Simulation summary

Within HSE06, the (001) surface of IrB2 (space group Pmmn) (8.0 Å film) is found to have a vacuum work function of 4.29 eV.

Within r2SCAN, the Ba₂EuReO₆(110) surface (space group Fm3̄m) (thickness t = 6.0 Å) (remark: not the ground state) is found to have a maximum local spin moment of 6.405 μ_B.

A neutral antimony vacancy defect (site 3 of 7) in InGa₇PSb₇ (space group Cm) (32-atom supercell, referenced to the pure elements) was studied in vdW-DF2 (remark: doubtful: it includes the strain energy of another functional's geometry), where its defect formation enthalpy ΔHf equals 0.92 eV.

A neutral arsenic self-interstitial in AuAsTe (space group P1̄) (30-atom supercell) was studied in r2SCAN, where its electronic density of states near the Fermi level (within about 0.4 eV) equals 0.334 states/eV per atom.

the Ga₂BN₂P(100) surface (space group Imm2) (thickness t = 8.0 Å) was studied in PBEsol+D3(BJ), where its E_vac − E_CBM equals 3.93 eV.

Within HSE06, NaMg₂AlS₄ (space group I4̄2m) is found to have a unit-cell edge length a of 5.963 angstrom and a c lattice constant of 10.24 angstrom.

An isolated sheet of Zr₂TiS₄Se₂ (space group Cm) (2-layer slab) was studied in PET-OMat-S+D3(BJ) (machine-learned potential), where its cleavage energy equals 0.46 J/m^2.

Within MVS, a slab model of the (101) surface of Ca₂ScPd₃ (slab thickness of about 10 Å, indexed in the ordered cell, Ca atoms nearest the surface replaced with Sr) is found to have an electronic density of states near the Fermi level (within about 0.2 eV) of 0.604 states/eV per atom.

CoNi₂Cu (space group I4̄m2) was studied in BEEF-vdW, where its electronic density of states near the Fermi level (within about 0.4 eV) equals 1.151 states/eV per atom, its spin polarization ratio near the Fermi energy equals -67.60 % and its maximum local spin moment equals 1.683 μ_B.

Au4Ag (space group C2/m) was studied in rMS-RPBEl, where its electronic density of states near the Fermi level (within about 0.2 eV) equals 0.270 states/eV per atom.

Neutral magnesium on the zirconium site in MgZrRhIn (space group F4̄3m) (32-atom supercell) was studied in HSE12s, where its calculated energy gap between occupied and unoccupied states equals 0.000 eV and its maximum local spin moment equals 0.122 μ_B.

Ti2PBi (space group P63/mmc) was studied in PET-MAD-S 1.6 (machine-learned potential), where its volume equals 18.7 Å³/atom.